DFT results

amorphous InGaZnO_x (In/Ga/Zn molar ratio 5/1/3), O atom (of a hydroxyl; neighbours Zn at 2.02 Å (which has 4 O), Zn at 2.03 Å (4 O), Zn at 2.08 Å (4 O); H at 0.997 Å; 1.0 Å from the defect) at interstitial H (charge +1; as a hydroxyl; nearest metals Zn at 2.3 Å, Zn at 2.4 Å, Zn at 2.6 Å, In at 2.8 Å and Zn at 3.0 Å), convolved with a 1 eV broadening function, energies calibrated on the observed peak of ZnO | r2SCAN with a full core hole (remark: not checked against measurements; a learned potential made the glass) | oxygen K-edge photoabsorption cross section at peak 1 of 2 1.05 Mb | peak absorption cross section at the oxygen K edge (2nd peak out of 2) 1.65 Mb
monoclinic HfO2 (P21/c), vacancy of Hf next to interstitial H, net spin 1 μB at charge -2 and 0 μB at charge -3 | HSE06 + one-dimensional multiphonon theory (remark: one charge is never the lowest (negative U); the carrier changes its orbital on the way; one vibration describes it poorly; the host also self-traps holes; from an extrapolated curve; near or past the s-wave limit, so it only shows fast capture; depends on where the coupling is taken; such values missed their lab check badly, and real capture can be far faster) | direct MPE hole capture cross section at room temperature (initial charge -3) 6.8e-13 cm² | direct MPE hole capture cross section at 150 K (initial charge -3) 1.2e-12 cm² | direct MPE hole capture cross section at 450 K (initial charge -3) 4.9e-13 cm² | direct multiphonon rate coefficient for hole capture at room temperature into the defect with initial charge q = -3 4.5e-06 cm³/s | thermal activation energy of σ_p near 300 K, hole capture by the defect in charge state -3 -0.02 eV